Calculated properties

rev-vdW-DF2 run on surface reaction CH3C(CH2)CH3_ads → CH3C(CH)CH3_ads + H_ads on single-crystal Ru(0001) (remark: this method missed its lab check) finished: E_a from the adsorbed reactant = 0.24 eV, transition-state level on the energy profile, with the gas-phase reactant as zero = -1.24 eV
rev-vdW-DF2 run on surface reaction CH2CH(CH2)O_ads → CH2CHCH2_ads + O_ads on single-crystal Mo(111) (remark: this method missed its lab check) finished: E_a from the adsorbed reactant = 0.37 eV